[HSE06] BeZn3S2Se2 in Amm2: enthalpy of formation = -0.9 eV per atom
[PET-OMat-S (machine-learned potential)] LaAg3Si in I4mm: enthalpy of formation = -0.3 eV per atom